Q: What does r2SCAN+rVV10 give for the (010) surface of Cd2Hg3Se2Te3 (Cm) (9.2 Å film)?
A: The theoretical minimum direct band gap is 1.156 eV.